First-principles data

compound	symmetry	case	functional	remark	result
AlTi₂N	P6₃/mmc	Pt dopant on an Al site	optB86b-vdW on r2SCAN geometries	not checked against measurements	solution energy of Pt relative to bulk Pt and bulk Al -0.69 eV
amorphous Ga-Zn-O with Ga:Zn = 1:1	-	O atom (bonded to 1 Ga and 3 Zn at 1.91 to 2.17 Å), no defects, quench #8	LAK on r2SCAN geometries	such values missed their lab check; a learned potential made the glass	¹⁷O quadrupolar coupling constant C_Q -2.83 MHz
diamond-cubic Ge	-	N at a substitutional site adjacent to a single vacancy, lowest-energy configuration for each charge state	hybrid DFT (HSE06)	the spin is unsure	Fermi level above E_V at which the stable charge state changes between -1 and -2, for a hydrostatic volume change of -1.5% 0.448 eV; Fermi level above E_V at which the stable charge state changes between -1 and -2, for a hydrostatic volume change of +1.5% 0.460 eV; E_v-referenced -1/-2 charge-state transition energy at -2% biaxial strain in the (001) plane, most favourable orientation 0.248 eV; E_v-referenced -1/-2 charge-state transition energy at +2% biaxial strain in the (001) plane, most favourable orientation 0.231 eV; (-1/-2) charge transition level above the VBM at -1% strain under uniaxial stress along [110], most favorable defect orientation 0.342 eV; (-1/-2) charge transition level above the VBM at +1% strain under uniaxial stress along [110], most favorable defect orientation 0.415 eV
O-vacancy center plus extra F in the near-interface region of the HfO₂/Si(001) structure	-	2.7 Å deep in a-HfO₂ from interface 1 (top (001) surface of Si)	hybrid DFT (HSE06)	one site in one model; shallow levels aren't counted; a nearby site is lower; a lower state of another sort isn't counted	thermodynamically stable charge state across the entire band gap of Si 1 e
amorphous In-Ga-O with In:Ga = 2:1	-	O atom (bonded to 2 In and 2 Ga at 1.93 to 2.46 Å), no defects, quench #6	r2SCAN with semicore states	such values missed their lab check; a learned potential made the glass	¹⁷O quadrupolar coupling constant C_Q -4.42 MHz
CF adsorbed on Ru(0001) with a precoverage of 3.9 CN nm⁻²	-	slab cell with a surface area of 1.02 nm²	r2SCAN+rVV10//rev-vdW-DF2	the same calculation in rev-vdW-DF2 missed its lab check on clean surfaces	energy of formation from CH₄(g), HF(g) and H₂(g) 1.44 eV; adsorption energy penalty vs. the clean surface (positive = weaker binding) 0.32 eV
Al₃InP₄	P4̄3m	Nb dopant on an In site, alloy with ordered site occupancies	hybrid DFT (HSE06)	less sure for a partly filled d or f shell; a charge may not be stable; the host's gap may be too narrow	(-/0) CTL above the VBM 2.39 eV; (-/0) CTL below the CBM 0.01 eV
tetragonal GeO₂	-	Tc dopant on a Ge site, charge +2, spin 1/2, about D2h symmetry, nucleus: Ge with 6 O at 1.85 to 1.99 Å, 3.5 Å from the atom with the most spin, mean of 4 alike	hybrid DFT (HSE06)	the sign means little, as η is near 1	C_Q(⁷³Ge) -21.6 MHz; electric field gradient asymmetry parameter 0.96
gaseous Mn(EtCp)	-	name: (ethylcyclopentadienyl)manganese	binary-encounter-Bethe (BEB) theory on G0W0 levels//ωB97X-D3(BJ)	not checked against measurements	⟨σ_ion v⟩ for Maxwellian electrons at kT_e = 2 eV 1.4e-15 m³/s; ⟨σ_ion v⟩ for Maxwellian electrons at kT_e = 3 eV 7.8e-15 m³/s; ⟨σ_ion v⟩ for Maxwellian electrons at kT_e = 5 eV 3.8e-14 m³/s; ⟨σ_ion v⟩ for Maxwellian electrons at kT_e = 10 eV 1.7e-13 m³/s
monoclinic HfO₂	-	In dopant on a Hf site adjacent to a Lu dopant on a Hf site, net spin moment: 1 μB for charge -1, 0 μB for charge -2, metastable defect configuration for charge -1	HISS + one-dimensional multiphonon theory with HSE06 coupling	one charge is never the lowest (negative U); the pair isn't bound at some charges; the host also self-traps holes; from an extrapolated curve; near or past the s-wave limit, so it only shows fast capture; such values missed their lab check badly, and real capture can be far faster	σ_p (direct multiphonon, 300 K, q = -2) 6.4e-12 cm²
a 5-atom Mn cluster on bare β-Mo2N(001)	-	-	DFT (PBEsol)	the same calculation in r2SCAN+rVV10 missed its lab check; reactions weren't searched for, so a lower one may exist	energy of the surface-bond-breaking configuration relative to the lowest-energy intact configuration -0.39 eV
protolytic elimination of C₂H₆ from Al(C₂H₅)(CH₃O)₂ + CH₃OH to form Al(CH₃O)₃ in the gas phase	-	-	ωB97M-V//ωB97X-D3(BJ)	-	transmission coefficient κ (Eckart tunneling, highest TS, 100 °C) 1; transmission coefficient κ (Eckart tunneling, highest TS, 200 °C) 1; transmission coefficient κ (Eckart tunneling, highest TS, 300 °C) 1; transmission coefficient κ (Eckart tunneling, highest TS, 400 °C) 1
amorphous InGaZnO4 of low density (5.24 g/cm³)	-	O atom (bonded to 1 Ga and 2 Zn; 3.24 Å from the defect) at an O vacancy with one H 3.1 Å away (charge -1; as H on metal; the missing O was bonded to 1 In, 2 Ga and 1 Zn; the metals nearest to the vacant site are Zn at 1.6 Å, In at 2.0 Å, Ga at 2.3 Å, In at 3.2 Å and Ga at 3.4 Å)	LAK on r2SCAN geometries	such values missed their lab check; a learned potential made the glass; it may ionize in a larger cell; metals trap two of the electrons, and in HSE06 such forms are almost never as stable as charge +1	¹⁷O quadrupolar coupling constant C_Q 3.63 MHz
SiH₃SiH₂SiH₂_ad on the Si termination of tetragonal MoSi₂(112) already bearing I adatoms at an areal density of 5.6 nm⁻²	-	slab cell with a surface area of 1.24 nm²	r2SCAN+rVV10//rev-vdW-DF2	the same calculation in rev-vdW-DF2 missed its lab check on clean surfaces; the surface itself rearranges; the layer rearranges into a higher form than its reference, and a lower one may exist; the search may have missed a lower arrangement of the layer	formation energy ΔE_f with respect to gaseous SiH₄ and H₂ -0.11 eV; adsorption energy penalty vs. the clean surface (positive = weaker binding) 0.94 eV
ZrB₂	P6/mmm	Hf diffusion by exchange with a vacancy, Zr sublattice, paired with V_Zr, rich limits at the elemental references or the onset of spontaneous vacancy formation, other compounds not considered	RPBE on r2SCAN geometries	the same calculation in r2SCAN missed its lab check; may not be converged with the cell's size; diffusion in real samples may be far faster	Zr-rich activation energy for diffusion via equilibrium vacancies 10.98 eV; B-rich activation energy for diffusion via equilibrium vacancies 7.99 eV
the reaction Al(N(CH3)2)(Cp)* → Al(N(CH3)2)* + (Cp)* on Al/Ru-terminated RuAl(110)	-	-	r2SCAN+rVV10//rev-vdW-DF2	this method puts whole depositions too far uphill; an adsorbate's ring lies on the surface, and has nearly left its metal; the slab's lower magnetic state isn't used	ΔE of reaction with adsorbates at infinite separation -0.26 eV